r2SCAN gives Si on the Al site at the Σ3 (112)[1-10] symmetric tilt grain boundary of CsCl-type RuAl (2.29 solute atoms per nm²) (remark: the solute's site lies off the boundary plane) a minimum Si-Ru internuclear distance of 2.49 angstrom, a minimum Si-Al internuclear distance of 2.95 angstrom, a Bader charge of the Si solute of 0.58 e and a segregation-induced normal expansion of the grain boundary, relative to the undecorated boundary of -0.03 angstrom.